Simulation summary

| Compound | Space group | System | Theory | Remark | Result | experimental value |
|---|---|---|---|---|---|---|
| intermetallic Ba₂Ir₂Al₇Ga | P2/m, No. 10 | - | r2SCAN | - | mean Ga-site bond distance (CN = 2) 2.386 angstrom | - |
| VPt₂S₂Se₄ | P3̄m1, No. 164 | no spin | r2SCAN | doubtful: it includes the strain energy of another functional's geometry | total energy referenced to the ferromagnetically initialised calculation 438.1 meV per V atom | - |
| intermetallic CoAg₅ | P4/mmm, No. 123 | - | EAM (force field) | without LO-TO splitting | highest optical phonon frequency at Γ 216 cm⁻¹ | - |
| CsTiSe2 | C2/c | - | WC | - | maximum local spin moment 1.034 μ_B | - |
| Y₂CF₂ | P3̄m1, No. 164 | - | SevenNet-0 (machine-learned potential) | - | bulk modulus B 123 GPa | - |
| intermetallic Cr₃Au₇ | C2/m, No. 12 | - | MACE-MPA-0 (machine-learned potential) | not the ground state | bulk modulus B 126 GPa | - |
| RuIr₂Si₂ (ruthenium iridium silicide) | P3̄m1, No. 164 | - | LDA (VWN) | - | mean density of states in a window of roughly ±0.2 eV centred on EF 0.545 states/eV per atom | - |
| In₃Al₂N₂As₃ | R3m, No. 160 | +1.2% biaxial strain in the (0001) plane | r2SCAN | - | mean density of states in a window of roughly ±0.2 eV centred on EF 0.068 states/eV per atom; strain energy per atom 2.839 meV per atom; ⟨σ∥⟩ (tension positive) 1.904 GPa | - |
| CsRb3Na2Li2Te4 | Fmm2 | - | HSE06 | - | heat of formation -1.14 eV atom⁻¹ | - |
| In₂PAs | Pm, No. 6 | +1.5% biaxial strain in the (100) plane | HSE06 | - | calculated band gap 0.70 eV | - |
| intermetallic Fe₈Pt | I4/mmm, No. 139 | no spin | r2SCAN | - | calculated band gap 0.00 eV | - |
| pyrite-type SnO₂ | - | +1.12% shear strain between [110] and [001] | PBEsol | - | electron effective mass 0.13 m0 | unstrained SnO2 (P42/mnm): electron mass = 0.3 m_e (density-of-states) |
| Ga₅As₂Sb₃ | R3m, No. 160 | - | r2SCAN+D3(BJ) | doubtful: it includes the strain energy of another functional's geometry | heat of formation -0.26 eV atom⁻¹ | - |
| ZrFeBC | P4/nmm | - | MACE-MPA-0 (machine-learned potential) | not the ground state | volume 10.9 Å^3/atom | - |
| C20H17N3O3 | P1 | at 2 GPa | PBEsol+D3(BJ) | - | calculated band gap 2.77 eV | - |
| PbZn4Te5 | R-3m | at 3 GPa | r2SCAN | - | cell length a 4.073 angstrom; lattice constant c 50.65 angstrom; crystallographic density Dx 7.575 g/cm³; average distance from each atom to its closest neighbor 2.857 angstrom; shortest Pb nearest-neighbour distance 3.135 angstrom; longest Pb–neighbour distance in the first coordination sphere 3.135 angstrom | - |
| CH7N7O4 | Pc | +3.6% biaxial strain in the (001) plane | rVV10 | - | calculated band gap 2.31 eV | - |
| Cd3Mg5S4Se4 | P3m1 | - | r2SCAN | - | heat of formation -1.27 eV atom⁻¹ | - |
| NiVO4 | P2/c | at 4.5 GPa | r2SCAN | - | net spin moment 0.17 μB per atom | - |
| Nb₄Ge₃ (niobium germanide) | I4/mmm, No. 139 | - | PBEsol | - | calculated band gap 0.00 eV | - |
| MgZnS2 | P3m1 | - | LDA | - | min. optical phonon freq. at Γ (imag. as negative) 71.75 cm⁻¹ | - |
| La4SbP2Se | P2/m | - | HSE06 | - | volume 29.4 Å^3/atom | - |
| Cu₂ZnSnS₂Se₂ | C2, No. 5 | - | PET-OMAD-S (machine-learned potential) | - | min. optical phonon freq. at Γ (imag. as negative) 63.34 cm⁻¹ | - |
| Al₅AgSeS₇ | R3m, No. 160 | - | vdW-DF-cx | - | electron effective mass 0.25 m0 | - |